Nb6Co16Ge7 (space group Fm-3m) by r2SCAN+DMFT at 600 K with a fixed double counting, paramagnetic => paramagnet's gap by DMFT 0.0 eV, mass enhancement by DMFT 1.40, electronic heat capacity coefficient γ by DMFT, per formula unit 107.0 mJ/(mol K²), largest instantaneous local moment along one axis by DMFT 1.69 μB, paramagnet's largest lasting local moment along one axis by DMFT 0.24 μB
CuNi3O6 (space group Cmmm), u: 8.5, double counting: following, bands: pbesol, kelvin: 600 by PBEsol+DMFT at 600 K with U = 8.5 eV, paramagnetic => paramagnet's gap by DMFT 0.0 eV, paramagnet's largest lasting local moment along one axis by DMFT 0.87 μB, largest instantaneous local moment along one axis by DMFT 1.38 μB
Ta3GaC (space group Cmcm) by PBEsol+DMFT at 600 K with a fixed double counting, paramagnetic => paramagnet's gap by DMFT 0.0 eV, mass enhancement by DMFT 1.07, electronic heat capacity coefficient γ by DMFT, per formula unit 5.4 mJ/(mol K²), largest instantaneous local moment along one axis by DMFT 1.67 μB, paramagnet's largest lasting local moment along one axis by DMFT 0.05 μB
LiFe6Ge4 (space group R-3m) by PBEsol+DMFT at 600 K with a fixed double counting, paramagnetic => paramagnet's gap by DMFT 0.0 eV, mass enhancement by DMFT 3.50, electronic heat capacity coefficient γ by DMFT, per formula unit 223.1 mJ/(mol K²), largest instantaneous local moment along one axis by DMFT 2.17 μB, paramagnet's largest lasting local moment along one axis by DMFT 1.47 μB